Computed values

According to r2SCAN, Ti3AlCo4 in Im-3m, No. 229 (remark: doubtful) has an energy of mixing from TiCo and AlCo in the Pm-3m structure of -25.14 meV/atom.